First-principles data

1. ZrSi2N4 (P-3m1, no. 164): DFT (r2SCAN) volume per atom 11.3 Å³ per atom
2. Ba3Cd2Sb2F4 (I4/mmm, no. 139): derived from HSE06 and from an estimate of the branch point (r2SCAN+rVV10) E_BP − E_VBM (shifted) -0.48 eV
3. hexagonal HfB2(11-20) with a hexagonal NbN(10-10) overlayer, coincidence cell 3: r2SCAN+rVV10 work per unit area to separate the interface into two free surfaces 2.77 J/m2, smallest cross-interface atomic separation 1.55 angstrom, work function difference (NbN minus HfB2) 1.04 eV
4. monoclinic SrGeO3(11-1) grown on orthorhombic K2S3(010): r2SCAN+rVV10 with HSE06 band edges valence-band offset (SrGeO3 minus K2S3) -2.76 eV, conduction-band offset (SrGeO3 minus K2S3) 0.139 eV
5. Si/Si0.25Ge0.71875Sn0.03125, strained to Ge (110): HSE06+SOC conduction-band offset (Si0.25Ge0.71875Sn0.03125 minus Si) 0.461 eV, valence-band offset (Si minus Si0.25Ge0.71875Sn0.03125) -0.444 eV, calculated band gap E_g of Si 0.845 eV, calculated band gap E_g of Si0.25Ge0.71875Sn0.03125 0.862 eV
6. α-Al(110) on a cubic ZnAl2O4(110) substrate: r2SCAN+rVV10 with HSE06 band edges (remark: this method failed a lab check: a barrier's change between two metals on one substrate) n-type barrier height 2.38 eV, p-type barrier height 3.65 eV
7. cubic CaS(100) with a cubic LiBr(100) overlayer: r2SCAN+rVV10 work per unit area to separate the interface into two free surfaces 0.814 J/m2, smallest cross-interface atomic separation 2.58 angstrom, interface dipole (ID) 0.567 eV
8. F-43m GaAs(110) on Pbca PdSe2(001): r2SCAN+rVV10 work per unit area to separate the interface into two free surfaces 0.370 J/m2, smallest cross-interface atomic separation 2.88 angstrom, interface dipole (ID) 0.209 eV